Calculated properties

Calculations on the band of the symmetric C-H stretch of CH3 bonded to C (2 modes per cell) at the reacting site after the step Ru(dmbd)(CO)3 → Ru(dmbd)(CO)2* + CO (dmbd = 2,3-dimethylbutadiene) on β-Si3N4(0001) with surface densities of 6.0 nm⁻² for NH2 and 6.0 nm⁻² for NH (1.5 nm² cell) with rev-vdW-DF2 (remark: not checked against measurements; the product may have lower forms) yield an IR intensity per cell with the field normal to the surface of 13 km/mol. With LDA, we obtain for ZrO2:Ce (Pca2₁, Ce on 12.5% of cation sites) (clamped to the polar phase's (111) plane at -2% biaxial strain, in its own lowest orientation, one quasi-random Zr28Ce4O64 cell) (remark: not checked against measurements) an energy above the polar Pca2_1 film of -0.4 meV per formula unit. Calculations on Si on Al's site with added H near the interface of amorphous Al2O3 on amorphous InGaZnO4 (0.9 Å into the amorphous Al2O3 from interface 1) with TASK (remark: one site in one model; shallow levels aren't counted; the passivant doesn't stay bonded at the defect) yield a stable charge state across the a-InGaZnO4 band gap of 2 e. With r²SCAN, we obtain for a Ga atom (with a share of the trapped electrons; neighbours O at 1.91, 1.93 and 1.95 Å; nearest metal Ga at 2.45 Å; 1.14 Å from the defect) at an O vacancy with one H 2.5 Å away (charge -1; as H on metal; the missing O was bonded to 3 Ga; the metals nearest to the vacant site are Ga at 1.1 Å, Ga at 1.6 Å, Ga at 2.5 Å, Ga at 3.1 Å and Ga at 3.4 Å) in amorphous Ga2O3 (remark: a learned potential made the glass; metals trap two of the electrons) an increase in s-electron count within the atomic sphere relative to the same atom without the defect of 0.12. Calculations on the band of the wag of H bonded to Ru and Si (the higher in wavenumber of 2 such; one mode per cell) at the reacting site before the step Cl* + SiH3* → SiH3Cl (earlier: SiH3Cl dissociates at its bond to Cl) on Ru(0001) with no preadsorbed species (1.0 nm² cell) with GGA-PBEsol (remark: not checked against measurements) yield an IR intensity per cell with the field normal to the surface of 0.7 km/mol. With RPBE, we obtain for a 3-atom Sb cluster on Rh(111) (unreacted with the surface) (remark: the same calculation in r2SCAN+rVV10 missed its lab check) an energy of the heaped or upright form relative to the flat-lying form of 2.76 eV. Calculations on the reaction O-WF5* + Me2NNH2 → O-WF4(NHNMe2)* + HF (co-reactant's ligand exchange; following O-H* + WF6 → O-WF5* + HF; the grafted W is bonded to one O of the surface) on OH-terminated α-cristobalite SiO2(101) with 4.9 OH nm⁻² as single silanols (1.63 nm² cell) with r2SCAN+rVV10 yield a vacuum-referenced highest occupied level of the reacted slab once any volatile product has desorbed of -7.21 eV, an energy of the slab's lowest unoccupied state relative to the vacuum level after reaction and removal of any gas-phase product of -4.06 eV and a difference in surface-normal dipole per cell, reacted surface without any gaseous product minus the step's starting surface (positive towards the vacuum) of 0.70 e Å. Calculations on zb-AlN:Sr,Hf with Sr on 12.5% and Hf on 12.5% of cation sites (stress-free, one quasi-random Al36Sr6Hf6N48 cell) with r2SCAN+rVV10 (remark: not checked against measurements) yield an a-axis lattice constant of 4.575 Å. With PBE0-D3(BJ)//ωB97X-D3(BJ), we obtain for the reactant complex of the gas-phase protolysis Ir(acac)(cod) + HN(CH3)2 → Ir(N(CH3)2)(cod) + Hacac (singlet; Hacac: acetylacetone (enol), acac: acetylacetonate, cod: 1,5-cyclooctadiene) (remark: not checked against measurements) an enthalpy minus the summed enthalpies of the isolated reactants, all at 298 K of -17.6 kJ/mol. Calculations on a bilayer of ZrSSe (S-Zr-Se from the bottom) on ZrSe2 in AbC BaC stacking (sites lettered from the bottom, anions in capitals, strained to a common lattice) with rev-vdW-DF2 (remark: not checked against measurements; sensitive to the choice of valence shells) yield an E − E(AbC AcB) of -0.58 meV per unit cell and a vertical distance between the nearest atomic planes of adjacent layers of 3.040 Å. With G0W0@ωB97X-D3(BJ)//ωB97X-D3(BJ), we obtain for gaseous Al(tBu)2 (name: bis(tert-butyl)aluminium) (remark: not checked against measurements) an IE of occupied level 7, numbered from the top with degenerate levels merged of 11.8 eV, an IE of occupied level 8, numbered from the top with degenerate levels merged of 13.1 eV, an IE of occupied level 9, numbered from the top with degenerate levels merged of 13.5 eV, an IE of occupied level 10, numbered from the top with degenerate levels merged of 13.7 eV, an IE of occupied level 11, numbered from the top with degenerate levels merged of 14.8 eV and an IE of occupied level 12, numbered from the top with degenerate levels merged of 15.2 eV. Calculations on a Cl atom (bonded to Si, and to Ti of the surface; one of 2 alike) of intact adsorbed SiCl2 on clean C54 TiSi2(001) surface (coverage 0.64 per nm²) with RPBE ΔSCF on r2SCAN+rVV10 geometries (remark: its lab check passed, but had no case like this; the thin slab distorts; the surface is metastable, as it has a lower form; at best metastable, as a reacted form is lower) yield a Cl 2p3/2 core-level binding energy relative to E_F (calibrated against one experimental peak) of 199.50 eV. Calculations on the aqueous cleavage of the Si-O bond of Si(OH)3-OGe(OH)3 (a cluster model of SiGe's oxide) by H3PO4 with H3O⁺ (3 further explicit waters, etchant at 1 mol/L, its parts already together, an alternative to the lowest path found, associative path) with r2SCAN-D4/SMD//B3LYP-D4 (remark: this method missed its lab check) yield a Δ‡G at 25 °C (greatest increase from the reactants or any preceding local minimum) of 54.0 kJ/mol. Calculations on a neutral Bi atom on Ge's site in H/Ge(001)-(2×1) (1.28 nm² cell) with r2SCAN+rVV10 (remark: this method missed its lab check; includes a rearrangement of the surface) yield a ΔE_seg (L9 → L1, surface layer), <0 favourable of -0.33 eV. Calculations on the point defect Ru_Si in 4H-SiC (4H polytype, charge -1, spin 1/2, on the hexagonal site of Si, about Cs symmetry, nucleus: Ru with 4 C at 2.00 to 2.07 Å, part of the defect and with the most spin) with PBEsol on HSE06 geometries yield a Voronoi spin population of the atom of 0.342 electrons. With ωB97M-V/SMD//B3LYP-D4, we obtain for the aqueous reaction Si(OH)3-CH3 + H2O (Si–C cleavage, low-k organosilicate cluster model) (no further explicit waters, etchant at 1 mol/L, direct path with no adduct) (remark: this method missed its lab check) a Δ‡G at 25 °C (greatest increase from the reactants or any preceding local minimum) of 210.5 kJ/mol and a log10 of the reaction rate per bond in 1/s from the Eyring equation for pure water at 25 °C of -24.1. With GGA-PBEsol, we obtain for polar orthorhombic (Pca21) Hf0.25Zr0.75O2 with Mg on 3.12% of the cation sites and compensating vacancies on 1.56% of the O sites (stress-free, one quasi-random Zr24Hf7MgO63 cell, single domain, axis 1 the long one and 3 along the polarization as counted from fluorite) (remark: not checked against measurements) a d33 of -2.0 pm/V, a d31 of -2.1 pm/V, a d32 of -3.0 pm/V, a d15 of -3.0 pm/V, a d24 of 9.4 pm/V and a d33,f piezo coefficient of a clamped thin film (c-axis direction) of -3.64 pm/V. With HSE06 on r2SCAN geometries, we obtain for an In atom (bonded to 5 O; to 6 O without the defect; 2.34 Å from the defect) at an O vacancy (charge +2; the missing O was bonded to 2 In and 2 Ga; nearest metals Ga at 2.2 Å, Ga at 2.3 Å, In at 2.3 Å, In at 2.4 Å and Ga at 3.6 Å) in non-crystalline In-Ga oxide of metal composition In:Ga = 3:1 (remark: such values missed their lab check, which had only other elements; a learned potential made the glass) a nuclear quadrupole interaction constant C_Q(¹¹⁵In) of 202 MHz. With HSE06 on r2SCAN geometries, we obtain for a Zn atom (bonded to 4 O; 3.51 Å from the defect) at an O vacancy with one H 2.3 Å away (charge -1; as H on metal; the missing O was bonded to 1 Ga and 3 Zn; the metals nearest to the vacant site are Ga at 1.5 Å, Zn at 1.7 Å, Zn at 1.7 Å, Zn at 2.6 Å and In at 3.4 Å) in amorphous In-Ga-Zn oxide (In:Ga:Zn = 1:3:6) (remark: such values missed their lab check; a learned potential made the glass; metals trap two of the electrons, and in HSE06 such forms are almost never as stable as charge +1) a zinc-67 quadrupolar coupling C_Q of 23.6 MHz. With r2SCAN on r2SCAN+rVV10 geometries, we obtain for the reaction Si-O + HBr → Si-Br + H-O of one molecule with one Si-O bond in non-crystalline SiOₓ of composition x = 1.75 (Si40O70 cell) (lowest found in a search over such bonds) (remark: barely checked against measurements; the glass is a bond-switching model; probably about 0.2 eV too low, to judge by coupled cluster on molecules) a reaction barrier measured from the free molecule and the empty glass of 0.63 eV. With r2SCAN+rVV10//rev-vdW-DF2, we obtain for scission of surface-bound HCOOH into surface-bound HCO and OH on Mo(321) predosed with Cl to 7.2 atoms/nm² (1.11 nm² cell) (remark: the same calculation in rev-vdW-DF2 missed its lab check on clean surfaces' barriers; the layer rearranges into a higher form than its reference, and a lower one may exist) an E_TS − E_IS, with the adsorbed reactant as initial state of 0.52 eV. Calculations on K diffusion by exchange with a vacancy in Zr [P6_3/mmc] (on Zr's site, paired with a vacancy of Zr) with optB86b-vdW on r2SCAN geometries (remark: the same calculation in r2SCAN missed its lab check on differences between solutes) yield an activation energy of diffusion with equilibrium vacancies of 2.52 eV and an activation energy for diffusion with a frozen-in vacancy concentration of 0.35 eV. Calculations on Ce on Al's site in YAl3N4 [Cm] (an ordered alloy, on the 2a site with 4 N neighbours at a mean 1.96 Å, in the growth that favours it most, with chemical potentials relative to the elements of -2.37 eV for Ce and -2.23 eV for Al) with r2SCAN with HSE06 band edges (remark: the host itself is unstable; the chemical potentials are unsure; not converged with the cell's size; not checked against measurements) yield a formation energy at the VBM for charge state +1 of -1.29 eV, a formation energy at the VBM for charge state 0 of 0.67 eV, a formation energy at the VBM for charge state -1 of 4.33 eV and an E_form (E_F at midgap) of 0.56 eV. Calculations on the first intermediate in the aqueous cleavage of the Si-Si bond of Si(OH)-Si at a corner of a ten-atom cage cut from silicon and capped with H, as on a (111) face (a cluster model of silicon) by HF2⁻ with NH4⁺ (3 further explicit waters, etchant at 1 mol/L, its parts already together, associative path; at this point: adduct) with B3LYP-D4/C-PCM yield a Si–Si distance to the leaving group of 2.480 Å, a new Si–F bond length of 1.852 Å and an angle between the newly bound group and the leaving group at the reaction center of 173 deg. Calculations on Ga on Al's site next to Si on Al's site in alpha-Al2O3 [R-3c] (charge -1) with r²SCAN (remark: such values missed their lab check) yield a mean initial-state O 1s binding energy shift of 3 atoms at 1.6 Å from the defect centre, relative to the pristine crystal of -0.49 eV, a mean initial-state O 1s binding energy shift of 3 atoms at 2.7 Å from the defect centre, relative to the pristine crystal of -1.44 eV, a mean initial-state O 1s binding energy shift of 3 atoms at 3.0 Å from the defect centre, relative to the pristine crystal of -0.01 eV, a mean initial-state O 1s binding energy shift of 2 atoms at 4.3 Å from the defect centre, relative to the pristine crystal of -0.29 eV and a mean initial-state O 1s binding energy shift of 3 atoms at 4.6 Å from the defect centre, relative to the pristine crystal of -0.84 eV. Calculations on the 90 O atoms in non-crystalline Ga-Zn oxide of metal composition Ga:Zn = 1:1 (defect-free, quenched sample 4) with r²SCAN (remark: not checked against measurements; a learned potential made the glass) yield an rms deviation of per-atom initial-state O 1s shifts from their mean of 0.40 eV, a most negative deviation of the initial-state oxygen 1s binding energy from its mean of -0.87 eV and a largest upward shift of the O 1s core-level binding energy from its site-averaged value (initial-state model) of 1.13 eV. With HISS, we obtain for an O vacancy with added 2 F near the interface of amorphous HfO2 on amorphous SiO2 (2.7 Å into the amorphous HfO2 from interface 1) (remark: one site in one model; not checked against measurements) an energy released on binding 2 free F atoms at constant charge +1 of 7.64 eV. With ωB97X-D3(BJ), we obtain for the transition state of the gas-phase ligand exchange NiCp(NO) + AlCl3 → NiCl(NO) + AlCpCl2 (singlet path, step 1 of 2) (remark: spin-contaminated) a Ni–C distance (bond broken in the reaction) of 2.14 Å, a Mayer bond order of the Ni–C bond broken in the reaction of 1.62, an Al–Cl distance (bond broken in the reaction) of 2.12 Å, a Mayer bond order of the Al–Cl bond broken in the reaction of 1.08, a Ni–Cl separation for the bond created by the reaction of 3.01 Å and a Mayer bond order of the Ni–Cl bond formed in the reaction of 0.10. Calculations on v_Ga-Be_Ga in zinc-blende GaAs (net spin 0 μB at charge 0 and 1 μB at charge -1, in a metastable form at charge -1) with DD-r2SCAN (remark: the same atoms are lower as another defect; the spin is unsure; may be a broken-symmetry spin state; such values missed their lab check) yield a vertical emission energy for radiative electron capture at charge state 0 of 0.78 eV and a vertical absorption energy for exciting a valence band electron to the defect at charge 0 of 0.56 eV. Calculations on the product complex (PC) for AlHF2 + H2 → AlH2F + HF (protolysis, gas phase) (singlet) with ωB97X-D3(BJ) yield a S_rel (298 K, 1 bar, separated reactants as zero) of -103.6 J/(mol K) and a sum of Hirshfeld charges on the atoms of the first reactant of -0.07 e. Calculations on the elementary step H2* → 2 H* on the Al-terminated (110) surface of Al3Ti bearing 8.6 preadsorbed I per nm² (1.4 nm² cell) with rev-vdW-DF2 (remark: the layer has a lower arrangement that the search missed; the surface itself rearranges; counts from the reactant's rearranged layer; the top may be too high, as its layer is in a higher form than the reactant's; the search may have missed a lower arrangement of the layer; may include a further rebuilding of the surface; a lower path may have been missed; DFT didn't follow the whole path) yield a transition-state H–H bond length for the bond being broken of 0.94 Å, an imaginary frequency of the transition state (magnitude, rigid slab) of 602 cm⁻¹, a transition-state net Bader charge of the adsorbate of -0.63 e and a zero-point energy contribution to the forward activation barrier of -0.01 eV. With optB88-vdW on rev-vdW-DF2 geometries, we obtain for an ordered monolayer of the phosphonic acid C11H26NO3P (R-PO(OH)2 → RPO3H* + H*, R = 11-aminoundecyl, H* on a surface anion) on unfunctionalized GaN(10-10) (4.06 molecules per nm², 2 per cell) (remark: this kind of calculation missed its lab check; such changes were mostly too negative; protons moved, so the layer isn't quite the equation's product) a vacuum level shift ΔE_vac on coating, excluding band bending of 0.29 eV.